{"compound": "Li6PO5I", "space_group": "F-43m", "method": "r2SCAN", "lowest photon energy hν with α ≥ 10 μm⁻¹ [eV]": 6.807, "optical reflectance for 589 nm light [%]": 7.758, "n(589 nm)": 1.772, "absorption index k at 589 nm": 0.000, "n(193 nm)": 2.325, "absorption index k at 193 nm": 0.056}
{"compound": "AgCu4NiSn2", "space_group": "Pmm2", "system": "-3% uniaxial strain along [010]", "method": "PBEsol", "cell volume per atom [Å³ per atom]": 14.2}
{"compound": "Hf2Fe2RhPdAl2", "space_group": "P-4m2", "method": "mBEEF", "net magnetic moment μ [μB per atom]": 0.12}
{"compound": "ZrFeRu4", "space_group": "F-43m", "method": "GAM", "density of states within about 0.2 eV of the Fermi energy [states/eV per atom]": 1.194, "spin polarisation of the electronic states near the Fermi level [%]": -5.28, "largest local magnetic moment (spin contribution) [μ_B]": 3.365}
{"compound": "brownmillerite barium indate", "method": "LDA", "effective mass of electrons [m_0]": 0.24}
{"compound": "TaNbS4", "space_group": "P-3m1", "method": "PBEsol+DMFT", "highest long-lived on-site d-electron moment in the paramagnetic (PM) phase [μ_B]": 0.243, "max. d-shell μ_inst [μ_B]": 1.690, "quasiparticle mass renormalization": 1.090}
{"compound": "PbLaPSe", "space_group": "R3m", "method": "LAK", "effective mass of electrons [m_0]": 0.67}
{"compound": "MgLa2CrO6", "space_group": "R-3", "system": "(0001) in-plane biaxial strain of -0.8%", "method": "r2SCAN", "optical reflectance for 589 nm light [%]": 15.44, "n(589 nm)": 2.268, "absorption index k at 589 nm": 0.220, "n(193 nm)": 2.388, "absorption index k at 193 nm": 1.236}
{"compound": "CrV3C2N2", "space_group": "P-6m2", "method": "r2SCAN", "theoretical density [g/cm³]": 6.014, "avg. NN distance r_NN [Å]": 2.065, "cell length a [Å]": 2.802, "unit-cell parameter c [Å]": 10.43, "average nearest-neighbor distance at the 6-coordinate V site [Å]": 2.087}
{"compound": "TiSi3O8", "space_group": "P2/m", "method": "PBEsol", "hole eff. mass (directional harmonic avg.) [m_0]": 1.562}
{"compound": "MgZnSe2", "space_group": "Cm", "method": "HSE06", "computed band gap [eV]": 2.73}
{"compound": "ZrNi2Si5", "space_group": "I4/mmm", "method": "PBEsol", "density of states within about 0.2 eV of the Fermi energy [states/eV per atom]": 0.607}
{"compound": "Ti2TaCr", "space_group": "P4/mmm", "method": "r2SCAN", "formation enthalpy [eV per atom]": 0.16}
{"compound": "TaVIr2", "space_group": "I4/mmm", "method": "SevenNet-l3i5 (machine-learned potential)", "cell volume per atom [Å³ per atom]": 15.1}
{"compound": "Co2GeSi", "space_group": "Pmma", "method": "PBEsol", "net magnetic moment μ [μB per atom]": 0.22}
{"compound": "CoRh6Ni", "space_group": "I4/mmm", "system": "constrained to the CoRh6Pt lattice", "method": "PBEsol", "density of states within about 0.4 eV of the Fermi energy [states/eV per atom]": 1.579, "spin polarisation of the electronic states near the Fermi level [%]": -1.95, "largest local magnetic moment (spin contribution) [μ_B]": 1.844}